{"formula": "tetragonal Na₂HgSnS₄", "sg": "I-4", "xc": "r2SCAN+rVV10", "maximum Brillouin figure of merit n⁷p²/(ρv) [10⁻⁹ m² s/kg]": 310.6, "mean refractive index change per unit pressure [10⁻³ per GPa]": 31.43, "maximum M_2 (longitudinal acoustic mode) [10⁻¹⁵ s³/kg]": 23.4}